Simulation summary

- Pt$_2$Pd$_4$La$_2$Ge (space group I4/mmm): DFT-r2SCAN enthalpy of formation -0.88 eV/atom
- UAc$_2$O$_6$ (space group Immm): DFT-r2SCAN energy offset between the first and second valence bands 0.14 eV
- Ni$_7$Y$_3$B$_2$ (space group R$\bar{3}$m): DFT-r2SCAN atomic volume 13.1 A^3/atom
- TiMnCo2Ir2Ga2 (space group P-4m2): DFT-r2SCAN density of states at the Fermi level with spin-orbit coupling 0.22 per eV per atom
- AlIrCa$_2$ (space group R3m): r2SCAN+rVV10 single-crystal elastic constant C11 84.5 GPa, single-crystal elastic constant C12 55.3 GPa, single-crystal elastic constant C13 18.4 GPa, single-crystal elastic constant C33 28.2 GPa, single-crystal elastic constant C44 8.5 GPa, single-crystal elastic constant C14 4.0 GPa
- SrPdSnGe2 (space group I4mm): DFT-r2SCAN (remark: metallic, and in good metals electrons carry most of the heat) ratio of bulk to shear moduli (K/G) 3.13, speed of sound (longitudinal) 3.96 km s⁻¹, v$_t$ 1.88 km s⁻¹, average acoustic velocity 2.11 km s⁻¹, Debye temperature 222 K, lower limit of lattice thermal conductivity 0.54 W/m·K
- FePbCs$_2$Cl$_6$ (space group Immm): r2SCAN+U+rVV10 DOS effective mass m$_d$* of the conduction band 2.9 m0, N$_C$ (300 K) 1.2e+20 cm⁻³, gap to the next-higher conduction band in the same spin channel 0.17 eV, m$_h$ 22 m0, valence band DOS mass 9.4 m0, effective valence band density of states (300 K) 7.3e+20 cm⁻³
- Bi$_2$AuY$_6$ (space group P$\bar{6}$2m): r2SCAN+rVV10 magnetic moment at the Au site 0.07 Bohr magnetons, magnetic moment at the Bi site -0.04 Bohr magnetons